Computed values

crystal & symmetry & theory & PBEsol high-frequency dielectric constant \\
\hline
CsNaPdP2 & Cmcm & PBEsol, on the structure from r²SCAN+rVV10 & 10.04 \\
LiSbTe2 & R-3m, rhombohedral & PBEsol, on the structure from r²SCAN+rVV10 & 19.77 \\
NiSi3P4 & I-42m & PBEsol, on the structure from r²SCAN & 18.68 \\
Cu3NbSe2S2 & Cmm2, orthorhombic & PBEsol, on the structure from r²SCAN+rVV10 & 7.35 \\
CsPb2S2F & Cm, monoclinic & PBEsol, on the structure from r²SCAN & 8.49 \\
K4Po3 & R-3m, rhombohedral & PBEsol, on the structure from r²SCAN+rVV10 & 5.26 \\